Al2Si2O5(OH)4 [Cc] by r²SCAN+rVV10 => convex hull distance ΔE_hull 10 meV per atom, E_coh 5.53 eV atom⁻¹, density ρ 2.64 g/cm3; vs experiment: density 2.59 g/cm³ (dickite)
orthorhombic Sr₂Mn₂O₅(0 1 0) [Pbam], terminated by a half layer of O, with O and Mn beneath, from the bulk band edges by HSE => E_vac − E_CBM 3.12 eV
spinel CdSc₂Se₄, F substituting for Se (F_{Se}), at the chemical potential limit most favorable to the defect by r²SCAN+rVV10 with HSE06 band edges => formation energy for EF in the middle of the band gap 0.80 eV
hexagonal ScAl₃C₃ [P6₃/mmc], Si substituting for Al (Si_{Al}), Wyckoff 2c, x = 1/3, y = 2/3, z = 0.25, under growth conditions that most favour this defect by r²SCAN with HSE06 band edges (remark: further charges may be stable) => formation energy for EF in the middle of the band gap -0.19 eV
cubic yttrium sesquioxide [Ia3̄], Ge substituting for Y neighboring N substituting for O (Ge_{Y}–N_{O}) by HSE (remark: Ge_Y–N_O(+5) may not be converged; shallow levels aren't counted) => most positive stable charge state 5 e
zinc blende beryllium selenide, interstitial H (Hᵢ), at the chemical potential limit most favorable to the defect by r²SCAN with HSE06 band edges => formation energy at the VBM for charge state +1 1.12 eV, formation energy at the VBM for charge state -1 4.46 eV
indium monoantimonide, small electron polaron by r²SCAN+rVV10 (remark: no self-trapped carrier was found) => E_trap 0.00 eV
PbSnS3 [Pnma], (101) surface, ending in Pb over half a plane of S, S, PbS and Sn by r²SCAN+rVV10 => surface LUMO depth below the bulk conduction band minimum 0.29 eV, directionally averaged tensile surface stress 0.3 N/m
monoclinic AlWO₄ [C2/m], Cl substituting for O (Cl_{O}), Wyckoff 4i, x = 0.1, y = 0, z = 0.8, growth conditions giving the defect its lowest formation energy by r²SCAN with HSE06 band edges (remark: further charges may be stable) => formation energy at the VBM for charge state +1 0.96 eV, formation energy at the VBM for charge state 0 2.48 eV
orthorhombic Cr₃CAs(1 0 0) [Cmcm], Cr₃CAs-terminated, with Cr₃CAs beneath by r²SCAN => outward displacement of the outermost Cr atoms relative to the slab centre -0.14 angstrom, outward displacement of the outermost C atoms relative to the slab centre -0.19 angstrom, outward displacement of the outermost As atoms relative to the slab centre 0.18 angstrom
rhombohedral SrLaPS(112̄0) [R3m], SrLaPS-terminated, with SrLaPS beneath, from the bulk band edges by r²SCAN+rVV10 => E_vac − E_CBM 2.95 eV
orthorhombic ScVPt₂Sn₂(0 1 0) [Pmn2₁], ScSn-terminated, with Pt beneath, from the bulk band edges by HSE => ionization potential (IP) 4.03 eV
10H-SiC [P3m1], self-trapped hole by r²SCAN (remark: no self-trapped carrier was found) => E_trap 0.00 eV
Sr2InTaO6 [C2/m], Ta on In's site by r²SCAN with HSE06 band edges => zero-phonon line for hole capture in charge state +1 4.88 eV, relaxation energy for hole capture in charge state +1 0.88 eV, avg. phonon energy (h⁺ capture at q = +1) 87 meV, lower bound on the Huang–Rhys factor S for hole capture in charge state +1 10.1, classical hole capture barrier (q = +1) 4.59 eV, photoluminescence peak energy for radiative recombination of a valence-band hole with the defect in charge state +1 4.01 eV
Zn4B6O12Se [I-43m], (100) surface, ending in half a plane of B over 2 Zn, from the bulk band edges by r²SCAN => ionization potential (IP) 7.76 eV
M-type lutetium orthotantalate(1 1 0) [C2/c], LuO-terminated, with O beneath, from the bulk band edges by r²SCAN => ionization potential (IP) 5.88 eV